DFT (LDA) gives ordered In$_{0.8}$Ga$_{0.2}$P in Imm2 a formation energy per atom of -0.25 eV/atom. BLYP predicts that PdNiGe$_{2}$ in Pmn2$_{1}$ (remark: doubtful: it includes the strain energy of another functional's geometry) has a formation energy per atom of -0.16 eV/atom. DFT-r2SCAN predicts that ordered MgZr$_{0.5}$Hf$_{0.5}$O$_{3}$ in P4/mmm (remark: doubtful: it includes the strain energy of another functional's geometry) has a formation energy per atom of -2.83 eV/atom. DFT-PBEsol predicts that ordered Zr$_{0.25}$Hf$_{0.75}$N in C2/m has a formation energy per atom of -1.89 eV/atom. DFT-PBE predicts that Ag$_{2}$CuAl in P3m1 has a formation energy per atom of -0.04 eV/atom. r²SCAN+rVV10 predicts that TiSi$_{2}$C$_{3}$ in P3m1 has a formation energy per atom of 0.34 eV/atom. DFT-r2SCAN predicts that Sr2HfZrO6 in P4/mmm (remark: doubtful: it includes the strain energy of another functional's geometry) has a formation energy per atom of -3.66 eV/atom. SevenNet-l3i5 (machine-learned potential) predicts that ordered ZnTa$_{0.5}$Nb$_{1.5}$Ge$_{2}$Sb in I4mm has a formation energy per atom of -0.11 eV/atom. DFT-PBEsol predicts that HfWO5 in Pmn21 has a formation energy per atom of -2.70 eV/atom. DFT-r2SCAN gives CrWFe$_{2}$Ga$_{4}$Ge$_{4}$ in I$\bar{4}$2m (remark: doubtful: it includes the strain energy of another functional's geometry) a formation energy per atom of 0.05 eV/atom. TPSS gives Mn$_{5}$S$_{8}$ in C2/m (remark: doubtful: it includes the strain energy of another functional's geometry) a formation energy per atom of -0.54 eV/atom. DFT-PBEsol predicts that NaYO$_{2}$ (sodium yttrium oxide) in R$\bar{3}$m has a formation energy per atom of -2.97 eV/atom. DFT-PBEsol predicts that Ti$_{4}$Co$_{7}$Ge$_{6}$ in Im$\bar{3}$m has a formation energy per atom of -0.57 eV/atom. PBE+D3 gives Al$_{2}$B$_{2}$N$_{3}$Sb in P3m1 (remark: doubtful: it includes the strain energy of another functional's geometry) a formation energy per atom of -0.06 eV/atom. DFT-PBE predicts that LiYHf$_{2}$O$_{6}$ in P4/mmm has a formation energy per atom of -3.12 eV/atom. DFT-PBEsol gives ZrNi4Sn in F-43m a formation energy per atom of -0.43 eV/atom. DFT-PBEsol predicts that Hg$_{2}$SnS$_{3}$ in P$\bar{3}$m1 has a formation energy per atom of -0.25 eV/atom. DFT-PBEsol predicts that MoRuSi in F-43m has a formation energy per atom of -0.24 eV/atom. rev-vdW-DF2 predicts that Sn$_{6}$C$_{5}$Ge in P3m1 has a formation energy per atom of 0.76 eV/atom. DFT-PBEsol gives ordered Hf$_{0.25}$Zr$_{0.75}$Si in Pm (remark: doubtful: it includes the strain energy of another functional's geometry) a formation energy per atom of -1.01 eV/atom. DFT (LDA) gives ordered PbS$_{0.25}$Se$_{0.25}$Te$_{0.5}$ in C2/m a formation energy per atom of -0.45 eV/atom. DFT-PBEsol predicts that AgB in P6$_{3}$/mmc has a formation energy per atom of 0.47 eV/atom. DFT-PBEsol gives Mo$_{6}$NiTe$_{8}$ in R$\bar{3}$ a formation energy per atom of -0.15 eV/atom. PBE+D3(BJ) gives Au$_{2}$PbCO in Amm2 (remark: doubtful: it includes the strain energy of another functional's geometry) a formation energy per atom of 0.50 eV/atom. MACE-MPA-0 (machine-learned potential) predicts that ordered Ga$_{0.5}$In$_{0.25}$Al$_{0.25}$Sb in P3m1 has a formation energy per atom of -0.15 eV/atom. DFT-r2SCAN predicts that GeSi$_{2}$N$_{4}$ in Pm (remark: doubtful: it includes the strain energy of another functional's geometry) has a formation energy per atom of -0.89 eV/atom. DFT (LDA) gives GaInAlN$_{3}$ in Imm2 (remark: doubtful: it includes the strain energy of another functional's geometry) a formation energy per atom of -0.72 eV/atom. SevenNet-0 (machine-learned potential) predicts that NaBiHf2O6 in P4mm has a formation energy per atom of -2.68 eV/atom. DFT (LDA) predicts that Ir$_{6}$AgNi in P$\bar{6}$m2 (remark: doubtful: it includes the strain energy of another functional's geometry) has a formation energy per atom of 0.37 eV/atom. revTPSS gives Ta$_{3}$VC$_{4}$ in Pmmm (remark: doubtful: it includes the strain energy of another functional's geometry) a formation energy per atom of -0.66 eV/atom. optB88-vdW predicts that AsB3 in Cm (remark: doubtful: it includes the strain energy of another functional's geometry) has a formation energy per atom of 0.62 eV/atom. PET-MAD-S 1.6 (machine-learned potential) predicts that MgZnSSe in R3m has a formation energy per atom of -1.07 eV/atom.